- monoclinic ZrO2 [P21/c], Cl on O's site next to interstitial O, charge -2, spin 1/2, on the O site with 3 Zr at a mean 2.09 Å, about C1 symmetry, nucleus: Zr with 7 O at 2.05 to 2.28 Å, 5.63 Å from the atom with the most spin: DFT-HSE06 (remark: hardly checked against measurements for such a metal; the orbital term is left out, and may be large; the isotropic part lacks core polarization) Zr-91 spin-dipolar hyperfine constant A_dip (A∥ = A_iso + 2A_dip) 0.24 MHz
- ordered Hf0.5Zr0.5O2 [Pc, #7], carbon-fluorine pair (C_O–F_O), polar orthorhombic phase, Hf and Zr in alternate (001) planes, charge -2, spin 1/2, on the O site with 1 Hf and 2 Zr at a mean 2.11 Å and the O site with 2 Hf and 2 Zr at a mean 2.19 Å, about C1 symmetry, nucleus: Zr with 7 O at 2.08 to 2.22 Å, 3.31 Å from the atom with the most spin: DD-PBE0 on HSE06 geometries (remark: hardly checked against measurements for such a metal; the orbital term is left out, and may be large; the isotropic part lacks core polarization) Zr-91 spin-dipolar hyperfine constant A_dip (A∥ = A_iso + 2A_dip) -4.29 MHz